Computed values

Calculations on Cd5ZnSeSTe4 (space group P3m1) (superlattice period 2 + 2) with DFT (PBEsol) (remark: doubtful: the gap is so narrow that the bands may be inverted) yield a hole mass (harmonic mean over directions) of 0.225 m_e.